First-principles data

According to HSE06+SOC, holes in InAl3As4 (P-43m) has a Seebeck coefficient α for a doping density of 1e+18/cm³ at 600 K of 610 uV/K, a Seebeck coefficient α for a doping density of 1e+19/cm³ at 600 K of 413 uV/K, a Seebeck coefficient α for a doping density of 1e+20/cm³ at 600 K of 227 uV/K and a Seebeck coefficient α for a doping density of 1e+21/cm³ at 600 K of 93 uV/K.
At the r2SCAN+U and HSE06 level, Cs2KFeF6 (Fm-3m) shows an ion-clamped dielectric constant of 2.25, a lattice contribution to the permittivity ε_latt of 4.99, a RI of 1.50, a linear birefringence of 0.000, a reflectance in the transparent region below the gap of 0.040 and an electronic part of the polarisability (αel) of 13.0 Å³ per formula unit.
At the r2SCAN+rVV10 level, Mn2VSe6 (No. 12) (remark: without LO-TO splitting) shows a highest Γ-point phonon frequency of 290 cm^-1.
At the HSE06+SOC level, cubic BAs (F-43m) shows an intrinsic carrier density at 900 K of 1.4e+15 per cm³.
According to r2SCAN+SOC, free carriers (electrons) in LiHC2O2 (No. 2) has a Seebeck coefficient α for a doping density of 1e+18/cm³ at 300 K of -719 uV/K, a Seebeck coefficient α for a doping density of 1e+19/cm³ at 300 K of -521 uV/K, a Seebeck coefficient α for a doping density of 1e+20/cm³ at 300 K of -325 uV/K and a Seebeck coefficient α for a doping density of 1e+21/cm³ at 300 K of -142 uV/K.
According to r2SCAN+SOC, p-type carriers in ordered Sr2.5Ca0.5AlO4F (No. 42) has a Seebeck coefficient α for a doping density of 1e+18/cm³ at 900 K of 791 uV/K, a Seebeck coefficient α for a doping density of 1e+19/cm³ at 900 K of 592 uV/K, a Seebeck coefficient α for a doping density of 1e+20/cm³ at 900 K of 394 uV/K and a Seebeck coefficient α for a doping density of 1e+21/cm³ at 900 K of 197 uV/K.
According to r²SCAN, 1111-type CaFeAsF has a phonon contribution to the Helmholtz free energy (T = 50 K) of 37 meV atom⁻¹, a phonon contribution to the Helmholtz free energy (T = 100 K) of 35 meV atom⁻¹, a phonon contribution to the Helmholtz free energy (T = 200 K) of 20 meV atom⁻¹, a phonon contribution to the Helmholtz free energy (T = 298 K) of -5 meV atom⁻¹, a phonon contribution to the Helmholtz free energy (T = 600 K) of -124 meV atom⁻¹ and a phonon contribution to the Helmholtz free energy (T = 1000 K) of -340 meV atom⁻¹.
According to r²SCAN, Sr3GeO5 (No. 130) (300 K) has a cutoff frequency for 50% of the phonon heat transport of 53 cm^-1 and a cutoff frequency for 90% of the phonon heat transport of 155 cm^-1.